Calculations on a surface Ir atom (bonded to H and 9 Ir, and to B of the adsorbate; 0.1 Å above the adsorbate-free surface's top heavy atom; one of 3 alike) beside intact adsorbed BH3 on clean Ir(111) (0.98 nm⁻² coverage) with r²SCAN ΔSCF on r²SCAN+rVV10 geometries (remark: its lab check passed, but had no case like this; at best metastable, as a reacted form is lower) yield an Ir 4f7/2 BE (vs. EF, one-point calibration to experiment) of 60.67 eV, an Ir 4f7/2 CLS relative to the substrate component of -0.14 eV, an Ir 4f7/2 initial-state shift vs. the substrate line of -0.24 eV and a final-state contribution to the Ir 4f7/2 core-level shift relative to the substrate peak of 0.10 eV.